Computed values

| Formula | Space group | Functional | Result |
|---|---|---|---|
| AgCrTe2 | R3m | r2SCAN+rVV10 | density 6.67 g/cm³; energy above competing phases 39 meV/atom; cohesive energy 3.26 eV/atom |
| cubic MgZrF$_6$ | - | DFT-r2SCAN | density 2.99 g/cm³ |